Simulation summary

Task: estimate the r2SCAN result for strontium zincate (P3121).
Answer: specific heat capacity at constant volume c_V (T = 298 K) 0.457 kJ/(kg K)

Q: What does r2SCAN+rVV10 give for ditin trioxide (R-3)?
A: The specific heat capacity at constant volume c_V (T = 298 K) is 0.344 kJ/(kg K).

Task: estimate the r2SCAN+rVV10 result for Sr3Ca5Te8 (R-3m).
Answer: specific heat capacity at constant volume c_V (T = 298 K) 0.261 kJ/(kg K)

Q: What does r2SCAN+U give for Cs2NaVF6 (C2/m)?
A: The specific heat capacity at constant volume c_V (T = 298 K) is 0.490 kJ/(kg K).

Q: What does r2SCAN give for Chinese purple (BaCuSi2O6) (I41/acd)?
A: The specific heat capacity at constant volume c_V (T = 298 K) is 0.485 kJ/(kg K).

Q: What does r2SCAN+rVV10 give for Y2Ag2Te3Se (Cm)?
A: The specific heat capacity at constant volume c_V (T = 298 K) is 0.227 kJ/(kg K).

Q: What does r2SCAN+U give for Rb2Mn(SO4)2·6H2O (P21/c)?
A: The specific heat capacity at constant volume c_V (T = 298 K) is 0.793 kJ/(kg K).

Q: What does r2SCAN+rVV10 give for AcHICl (R3m)?
A: The specific heat capacity at constant volume c_V (T = 298 K) is 0.203 kJ/(kg K).

Task: estimate the r2SCAN+U result for MgMnB2O5 (P-1).
Answer: specific heat capacity at constant volume c_V (T = 298 K) 0.776 kJ/(kg K)

Q: What does r2SCAN+rVV10 give for K3InP2 (Ibam)?
A: The specific heat capacity at constant volume c_V (T = 298 K) is 0.485 kJ/(kg K).

Task: estimate the r2SCAN+rVV10 result for Cs2Ag2ZrTe4 (C222).
Answer: specific heat capacity at constant volume c_V (T = 298 K) 0.202 kJ/(kg K)

Q: What does r2SCAN+U give for SrCr2SnO6 (R3)?
A: The specific heat capacity at constant volume c_V (T = 298 K) is 0.465 kJ/(kg K).

Task: estimate the r2SCAN result for Ag2HgSiSe2S2 (Fmm2).
Answer: specific heat capacity at constant volume c_V (T = 298 K) 0.276 kJ/(kg K)

Q: What does r2SCAN give for Zn2TeS (P-4m2)?
A: The specific heat capacity at constant volume c_V (T = 298 K) is 0.323 kJ/(kg K).

Task: estimate the r2SCAN result for CuZn2(PO4)2 (P-1).
Answer: specific heat capacity at constant volume c_V (T = 298 K) 0.568 kJ/(kg K)

Q: What does r2SCAN+rVV10 give for AgAlGeSe4 (I-4)?
A: The specific heat capacity at constant volume c_V (T = 298 K) is 0.310 kJ/(kg K).

Q: What does r2SCAN+rVV10 give for dicesium trisulfide (Cmc21)?
A: The specific heat capacity at constant volume c_V (T = 298 K) is 0.322 kJ/(kg K).

Task: estimate the r2SCAN result for NaCdVO4 (Cmcm).
Answer: specific heat capacity at constant volume c_V (T = 298 K) 0.544 kJ/(kg K)

Q: What does r2SCAN give for Rb2Zn(H2P2O7)2·2H2O (P-1)?
A: The specific heat capacity at constant volume c_V (T = 298 K) is 0.687 kJ/(kg K).

Q: What does r2SCAN+U give for Fe4OF6 (P42/nmc)?
A: The specific heat capacity at constant volume c_V (T = 298 K) is 0.669 kJ/(kg K).

Q: What does r2SCAN give for HfTi3O8 (P-1)?
A: The specific heat capacity at constant volume c_V (T = 298 K) is 0.485 kJ/(kg K).

Task: estimate the r2SCAN result for SrRuSbO6 (P312).
Answer: specific heat capacity at constant volume c_V (T = 298 K) 0.414 kJ/(kg K)

Task: estimate the r2SCAN result for Cu2CdGeSeS3 (Cm).
Answer: specific heat capacity at constant volume c_V (T = 298 K) 0.377 kJ/(kg K)

Q: What does r2SCAN give for ErScS3 (Pnma)?
A: The specific heat capacity at constant volume c_V (T = 298 K) is 0.368 kJ/(kg K).